Formula  Space group  Method  Result
Sr2AgSn6  Amm2  r²SCAN  electronic density of states N(EF) with SO coupling 0.37 per eV per atom
SrYCuSe3  Cmcm  HSE06  calculated bandgap 1.91 eV
La6IrIn3  Pnnm  r²SCAN  average Bader volume of La 26.8 Å3; average Bader volume of Ir 32.2 Å3; average Bader volume of In 40.8 Å3
TlPdTe  C2/m  r²SCAN+rVV10  calculated bandgap 0.00 eV
K3Sm2HoO6  C2/m  r²SCAN  n(K 3p) per atom summed over filled states 6.0; potassium 3p band centre (filled states only, valence band top at zero) -12.19 eV; n(Sm 5d) per atom summed over filled states 1.3; samarium 5d band centre (filled states only, valence band top at zero) -1.56 eV; n(Ho 5d) per atom summed over filled states 1.2; holmium 5d band centre (filled states only, valence band top at zero) -1.52 eV
NbNi5  F-43m  r²SCAN  reflectance at 450 nm 61 %; reflectance at 550 nm 59 %; reflectance at 633 nm 63 %; reflectance at 650 nm 65 %
LaMg9Rh3  C2/m  r²SCAN  ΔHf -0.29 eV/atom
Y3RhIr2  P4/mmm  r²SCAN  magnetic moment 0.05 Bohr magnetons per atom
Ti6RhIr  Cmmm  r²SCAN  second-order elastic constant C44 78.0 GPa; second-order elastic constant C55 67.5 GPa; second-order elastic constant C66 68.0 GPa
FePd12Cu3  P4/mmm  r²SCAN  d ln μ/d ln V of the magnetic moment μ 1.76; B 179 GPa
gallium metaphosphate  P2_1/c  r²SCAN  ⟨q_Bader⟩(Ga) 2.17 e; ⟨q_Bader⟩(P) 3.90 e; ⟨q_Bader⟩(O) -1.54 e
ScRu3Ga4  Pmma  r²SCAN  ΔHf -0.42 eV/atom